First-principles data

According to r2SCAN+rVV10, C2H7NO3S in P21/c has an elastic constant C46 of 0.0 GPa.
At the r2SCAN+rVV10 level, Tl2Cr3Te6 in C2/m shows an absolute local spin moment on Cr including SOC of 3.15 μ_B, an absolute local spin moment on Te including SOC of 0.16 μ_B and a total spin mag. moment incl. SO coupling of 8.62 μB per formula unit.
At the r2SCAN shifted to the HSE06 gap level, Eu3CmV4O16 in C222 shows a photon energy at which the direct absorption coefficient reaches 1 μm⁻¹ of 3.08 eV, a calculated absorption edge offset above Eg of 0.01 eV, a photon energy at which the direct absorption coefficient reaches 10 μm⁻¹ of 3.14 eV, a 589 nm absorption coefficient due to k-conserving transitions of 0.00 per μm and a photovoltaic efficiency limit of a 0.5 μm film from direct optical transitions of 3.5 %.
At the r2SCAN level, Y3RhIr2ZnIn2 in Amm2 shows a compression modulus of 115 GPa.